Simulation summary

Within r2SCAN, cleavage through a sheet of Ta on Ru sites in the (0001) plane of Ru (P6_3/mmc) (Ta sheet density 15.79 nm⁻² (1 per primitive in-plane cell), no net charge, cleaved between atomic layers 2.13 Å apart, then relaxed with Ta on the surface) (remark: may be of another magnetic state) is found to have a work function (of the face with Ta) of 5.39 eV.